Calculated properties

When interstitial Li atom at a coherent twin interface on the (111) plane of GaAs in F-43m (a rotation twin, charge +1, relative to its lowest site in the bulk on the polar fault's lower-energy side) is calculated with PBEsol on rescaled r²SCAN geometries (VASP) (remark: not checked against measurements; uncertain by about 0.005 eV from the potential step across the fault), the site energy (0.0 Å from the fault's middle, beside 3 As and 3 Ga) is -0.044 eV.
We ran PBEsol on rescaled r²SCAN geometries (VASP) on one Ge atom replacing one Si atom at the (3,1)-type single Shockley SF on (0001) in SiC in P63mc (4H polytype, Zhdanov numbers counted towards the Si face, charge 0, relative to its hexagonal site in the bulk) (remark: not checked against measurements) and found that its site energy (0.9 Å from the fault's middle towards the anion face, in cubic stacking) is 0.019 eV and its site energy (1.6 Å from the fault's middle towards the cation face, in hexagonal stacking) is 0.000 eV.
When In substituting for Si at an intrinsic stacking fault (ISF) on (111) in Si in Fd-3m (charge 0, with its carrier, as in a heavily doped crystal, relative to its site in the bulk) is calculated with r²SCAN (VASP) (remark: not checked against measurements), the site energy (0.4 Å from the fault's middle, in hexagonal stacking) is -0.194 eV, the site energy (2.8 Å from the fault's middle, in hexagonal stacking) is -0.128 eV, the site energy (3.6 Å from the fault's middle, in cubic stacking) is -0.097 eV, the site energy (5.9 Å from the fault's middle, in cubic stacking) is -0.016 eV and the site energy (9.8 Å from the fault's middle, in cubic stacking) is -0.006 eV.
When Ge_P at the (110) APB in GaP in F-43m (after sliding sideways from the ideal structure, charge -1, relative to its site in the bulk) is calculated with r²SCAN (VASP) (remark: not checked against measurements; the reference site may not be converged), the site energy (1.0 Å from the fault's middle, beside 1 P and 3 Ga) is -0.399 eV, the site energy (2.9 Å from the fault's middle, beside 4 Ga) is 0.087 eV, the site energy (4.8 Å from the fault's middle, beside 4 Ga) is -0.027 eV and the site energy (6.8 Å from the fault's middle, beside 4 Ga) is 0.059 eV.
When La substituting for Al at an intrinsic stacking fault (ISF) on (111) in Al in Fm-3m (relative to its site in the bulk) is calculated with r²SCAN (VASP) (remark: not checked against measurements), the site energy (1.2 Å from the fault's middle, in hexagonal stacking) is -0.482 eV, the site energy (3.5 Å from the fault's middle, in cubic stacking) is -0.259 eV, the site energy (5.8 Å from the fault's middle, in cubic stacking) is 0.019 eV and the site energy (10.4 Å from the fault's middle, in cubic stacking) is -0.005 eV.
When Ti substituting for Ge at an intrinsic stacking fault (ISF) on (111) in Ge in Fd-3m (charge 0, relative to its site in the bulk) is calculated with HSE06 on r²SCAN geometries (VASP) (remark: not checked against measurements), the site energy (0.4 Å from the fault's middle, in hexagonal stacking) is -0.149 eV and the site energy (2.9 Å from the fault's middle, in hexagonal stacking) is -0.110 eV.
When Ge substituting for Sb at an intrinsic stacking fault (ISF) on (111) in InSb in F-43m (charge -1, relative to its site in the bulk on the polar fault's lower-energy side) is calculated with PBEsol on rescaled r²SCAN geometries (VASP) (remark: not checked against measurements; uncertain by about 0.005 eV from the potential step across the fault), the site energy (0.5 Å from the fault's middle towards the anion face, in hexagonal stacking) is 0.039 eV, the site energy (3.3 Å from the fault's middle towards the cation face, in hexagonal stacking) is 0.023 eV and the site energy (4.3 Å from the fault's middle towards the anion face, in cubic stacking) is 0.012 eV.
When Se substituting for P at an intrinsic stacking fault (ISF) on (111) in InP in F-43m (charge +1, relative to its site in the bulk on the polar fault's lower-energy side) is calculated with PBEsol on rescaled r²SCAN geometries (VASP) (remark: not checked against measurements; uncertain by about 0.005 eV from the potential step across the fault), the site energy (0.4 Å from the fault's middle towards the anion face, in hexagonal stacking) is 0.009 eV and the site energy (3.0 Å from the fault's middle towards the cation face, in hexagonal stacking) is -0.005 eV.
When the solute element Al at the (0001)-oriented free surface of Ru in P63/mmc (unreconstructed, with the B step (close-packed, with a triangular microfacet), on the vicinal (01-19) surface with terraces 10.5 Å wide on average, between A and B steps in turn, one Al per 8.1 Å of step, relative to Al in place of a top-layer Ru atom in the terrace's middle) is calculated with r²SCAN+rVV10 on rescaled PBEsol geometries (remark: not checked against measurements), the site energy (in place of a step-edge Ru atom) is -0.08 eV, the site energy (in place of a top-layer Ru atom at the step's foot) is 0.71 eV, the site energy (attached to the step as an adatom, with the extra Ru atom at the bulk's energy) is 0.47 eV and the site energy (as an adatom on the terrace, with the extra Ru atom at the bulk's energy) is 1.26 eV.